Computed values

We ran DFT (PBEsol) on Cs2MgCrH6 (P-3m1) (remark: doubtful: the gap is so narrow that the bands may be inverted) and found that its average electron effective mass is 4.08 m_0.